DFT results

Crystal, Space group, Method, Remark, Energy of mixing from AuTe2I and AuP2I in the Pmma structure [meV/atom]
Au2P3TeI2, Pm, DFT (LDA), doubtful: it includes the strain energy of another functional's geometry, 39.11